Q: What does r2SCAN give for the (221) surface plane of ScGa2Al (P4/mmm, #123)?
A: The work function φ is 4.0 eV.

Q: What does r2SCAN give for the (10-14) surface plane of ScV3B8 (P6/mmm, #191)?
A: The work function φ is 4.4 eV.

Task: estimate the r2SCAN result for the (114) surface of D022 TaPt3 (I4/mmm).
Answer: work function φ 4.9 eV

Task: estimate the r2SCAN result for the (310) surface plane of SrCu4Sn2 (I4/mcm, #140).
Answer: work function φ 3.9 eV

Task: estimate the r2SCAN result for the (010) surface of GdMnNi2Cu2 (Imm2).
Answer: work function φ 3.8 eV

Q: What does r2SCAN give for the (11-20) surface of Li4ZnGa2 (R3m)?
A: The work function φ is 3.9 eV.

Task: estimate the r2SCAN result for the (10-11) surface plane of BaAu2 (P6/mmm, #191).
Answer: work function φ 2.8 eV

Task: estimate the PBEsol result for the (001) surface of Ti8NbGa2SbH3 (P4/mmm).
Answer: work function φ 4.0 eV